DFT results

[r²SCAN] post-aragonite calcium carbonate: energy of formation = -2.32 eV per atom [experimental value: CaCO3 (calcite, R-3c): formation enthalpy -1206.9 kJ/mol, or -2.5017 eV/atom]
[PBEsol] GeRh₄Sc₂Zn (R3̄m, #166): energy of formation = -0.88 eV per atom
[PBEsol] Cu₄InSbSn₂ (I4/mmm, #139): energy of formation = 0.20 eV per atom
[r²SCAN] Co₃CuO (Pm3̄m, #221): energy of formation = -0.02 eV per atom
[LDA] AlPbTe3 (P-31m) (remark: doubtful: it includes the strain energy of another functional's geometry): energy of formation = -0.11 eV per atom
[r²SCAN+D3(BJ)] MgO₆Sc₂Sn (P3̄m1, #164): energy of formation = -2.90 eV per atom
[LAK] AsBaSr (I4/mmm, #139) (remark: doubtful: it includes the strain energy of another functional's geometry): energy of formation = -0.88 eV per atom
[BLYP+D3] GaGeSbSe (P3m1, #156) (remark: doubtful: it relaxed to a cell whose proportions differ from the given one's by over 8%): energy of formation = -0.33 eV per atom
[HSE06] CrAs2 (C2/m) (remark: doubtful: it includes the strain energy of another functional's geometry): energy of formation = 0.19 eV per atom
[LDA] AsC₂GeMn₄ (P6̄m2, #187): energy of formation = -0.11 eV per atom
[r²SCAN] Ca2CrTaO6 (C2/m): energy of formation = -3.15 eV per atom
[HSE06] GeLi₂S₄Zn (Pmn2₁, #31): energy of formation = -0.99 eV per atom